Q: What does r2SCAN+rVV10 give for Ti3CrTe8 (R-3m)?
A: The DOS at the Fermi level (SOC included) is 0.27 per eV per atom.